Computed values

At the r2SCAN level, a Ga atom (bonded to 4 O; 3.63 Å from the defect) (the higher in coupling of 2 such) at an O vacancy holding one H (charge -1; as H on metal; the missing O was bonded to 3 Ga; nearest metals Ga at 1.6 Å, Ga at 1.8 Å, Ga at 2.5 Å, Ga at 3.4 Å and Ga at 3.6 Å) in non-crystalline In-Ga oxide of metal composition In:Ga = 1:5 (remark: such values missed their lab check; a learned potential made the glass; metals trap two of the electrons, and in HSE06 such forms are almost never as stable as charge +1) shows a C_Q (e²qQ/h) of ⁷¹Ga of 33.0 MHz and an asymmetry parameter η of the electric field gradient tensor of 0.54.
At the LAK on r2SCAN geometries level, a Ga atom (bonded to 5 O at 1.89 to 2.02 Å) (the lower in coupling of 2 such) in amorphous form of Ga₂O₃ (quenched sample no. 5, free of defects) (remark: such values missed their lab check; a learned potential made the glass) shows a C_Q (e²qQ/h) of ⁷¹Ga of -8.0 MHz.